Calculated properties

| compound | space group | theory | formation energy [eV/atom] |
|---|---|---|---|
| orthorhombic Ni₂Sn₃Y₃ | Cmcm | r²SCAN | -0.74 |
| monoclinic Ag₂AlCa₈ | C2/m | r²SCAN | -0.12 |
| triclinic C₁₆H₁₀O₁₀Zn₂ | P1̄ | r2SCAN+rVV10 | -0.63 |
| monoclinic Cs₃Te₆ThU₂ | C2/m | r2SCAN+rVV10 | -1.31 |
| tetragonal AgAl₇Ca₂ | P4̄m2 | r²SCAN | -0.25 |
| Pt2RhIn | I4/mmm | r²SCAN | -0.32 |
| RbK2PuF6 | P21/c | r2SCAN+U | -3.42 |
| cubic BiFeO₆RaSr | F4̄3m | r2SCAN+U | -2.11 |
| rhombohedral CuF₁₂Li₆ | R3̄ | r²SCAN | -2.27 |
| monoclinic Ba₂O₇V₂ | C2/m | r²SCAN | -2.98 |
| Ru5Ga4Ge | P4/mmm | r²SCAN | -0.32 |
| tetragonal EuInPt₂Si | P4/nmm | r²SCAN | -0.99 |
| tetragonal CoFe₄Si | P4/mmm | r²SCAN | -0.16 |
| rhombohedral CrS₈Sb₃ | R3̄m | r2SCAN+rVV10 | -0.38 |
| PtV3O9 | C2/c | r²SCAN | -2.06 |
| triclinic C₁₃H₁₄ClN₃O₃ | P1̄ | r2SCAN+rVV10 | -0.26 |
| monoclinic Cl₄ErNa | P2/c | r2SCAN+rVV10 | -2.52 |
| NbNi6Ga | P-6m2 | r²SCAN | -0.23 |
| hexagonal Ga₃Pt₂RuSc₃ | P6̄2m | r²SCAN | -1.00 |
| triclinic C₂₃H₃₄O₃ | P1 | r2SCAN+rVV10 | -0.20 |
| rhombohedral HNU | R3̄m | r²SCAN | -1.16 |
| orthorhombic AlBiCaO₄ | Cmcm | r²SCAN | -2.50 |
| triclinic C₂₈H₃₆N₂O₄S₂ | P1̄ | r2SCAN+rVV10 | -0.20 |
| orthorhombic AuPd₂V | Cmcm | r²SCAN | -0.25 |
| Zn3GaAlSe6 | R3 | r²SCAN | -0.85 |
| tetragonal GeRh₄Sb₃Sr₂ | P4̄m2 | r²SCAN | -0.77 |
| monoclinic B₄BiMn₃O₁₂ | C2 | r2SCAN+U | -2.27 |
| tetragonal AsFLaRu | P4/nmm | r²SCAN | -2.13 |
| monoclinic Br₈Ra₃Rb₂ | C2/m | r2SCAN+rVV10 | -2.21 |
| monoclinic C₁₀H₁₃ClN₄O | Cc | r2SCAN+rVV10 | -0.17 |
| cubic Br₆Cl₂HgNa₆ | Fm3̄m | r2SCAN+rVV10 | -1.63 |
| EuCoGe3 | I4mm | r²SCAN | -0.45 |